First-principles data

nickel monosilicide (Pnma), random distribution of Sb on the Si sublattice, 3.1 per 100 lattice sites, or 6% of the Si sites by PBEsol => minimum interatomic distance r_min for Sb-Sb pairs 2.97 Å, d_min(Sb–Si) 2.70 Å, d_min(Sb–Ni) 2.37 Å, minimum interatomic distance r_min for Si-Si pairs 2.60 Å, d_min(Si–Ni) 2.22 Å, minimum interatomic distance r_min for Ni-Ni pairs 2.48 Å